Simulation summary

Formula  Case  Method  Shortest Ni–Al bond length between adsorbate and surface [Å]  Shortest N–Al bond length between adsorbate and surface [Å]  Maximum C-N bond length within the adsorbate [Å]  C-C bond length of the adsorbed species [Å]  Intramolecular Ni–N bond length of the adsorbed species [Å]
Ni(Me-amd) adsorbed on Al/Ni-terminated NiAl(110) precovered with 12.8 Al per nm²  0.94 nm² cell, Me-amd: N,N'-dimethylacetamidinate  rev-vdW-DF2  2.49  1.88  1.46  1.51  2.02